First-principles data

PBEsol on HSE06 geometries gives the W$_\text{Hf}$–Mg$_\text{Hf}$ pair in monoclinic hafnium oxide (P2$_{1}$/c) (charge -1, spin 1/2, about C1 symmetry, nucleus: Hf with 7 O at 2.04 to 2.24 Å, 3.48 Å from the atom with the most spin) (remark: hardly checked against measurements for such a metal; the isotropic part lacks core polarization) an isotropic ¹⁷⁷Hf hyperfine coupling a of 7.57 MHz and an axial ¹⁷⁷Hf hyperfine coupling b (A∥ = a + 2b) of 0.20 MHz.